Formula; Symmetry; System; Theory; Remark; Result
Li₂PtH₆; No. 225; -; TPSSh; -; calculated lowest direct band-gap energy E_dir 5.483 eV
Ru₃AlNi₂; No. 156; -; GGA-PBEsol; -; B_0 252 GPa
TiGeO₄; No. 119; -; GGA-PBEsol; -; "lowest q = 0 optical phonon frequency ν_opt (minus sign if imaginary) 187.2 cm-1; direction-averaged optical dielectric constant 5.337; long-wavelength index of refraction (isotropic average) 2.310; optical anisotropy Δn (n_e − n_o) 0.017"
ordered AlTa₀.₅Nb₀.₅O₄; No. 71; -; GGA-PBEsol; -; average volume per atom 10.3 Å³/atom
rock-salt ZrN; -; -; HSE; -; "average DOS within approximately ±0.2 eV of the Fermi level 0.283 states/eV per atom; average Fermi velocity 11.88 10⁵ m/s"
Ag₄S₃O₃; No. 1; under biaxial strain of +2% in the (100) plane; HSE; -; calculated VBM–CBM gap 0.76 eV
Y₃Mg₂In; No. 123; -; GGA-PBEsol; -; average volume per atom 26.2 Å³/atom
MnIr; No. 51; -; PBEsol+SOC; -; calculated VBM–CBM gap 0.00 eV
TaAu₃; No. 123; -; r²SCAN; -; formation energy from the elements -0.08 eV atom⁻¹
VWGe4; C2/m; -; r2SCAN+SOC; -; average DOS within approximately ±0.4 eV of the Fermi level 0.342 states/eV per atom
PtAg₃; No. 221; ε_[111] = +2%, uniaxial; HSEsol; "doubtful: differences from other cells or methods may come from unequal k-meshes, smearings or other settings; without LO-TO splitting"; highest optical phonon frequency at Γ 185 cm-1
Fr₂KInH₂F₄; No. 139; -; HSE; -; calculated VBM–CBM gap 6.26 eV